Simulation summary

According to PBE+D3(BJ), Cd6SeSTe4 (C222) has a formation energy of -0.4 eV per atom.
According to PBE+D3(BJ), Ga2S2Se (P-3m1) (at 2 gigapascals) (remark: doubtful) has an average nearest-neighbor distance of 2.320 Å and a minimum distance from Ga to its nearest neighbors of 2.302 Å.
According to PET-OMat-S (machine-learned potential), Nb3Ta3C2N4 (Pm) (-0.5% isotropic strain within the (010) plane) has a ΔE vs. the undeformed cell of 1.213 meV per atom and an average in-plane stress (σxx + σyy)/2 (tensile > 0) of -3.129 GPa.
At the SevenNet-l3i5 (machine-learned potential) level, Cu3Pd3Si2 (Pmmm) shows a V/N of 13 Å3/atom.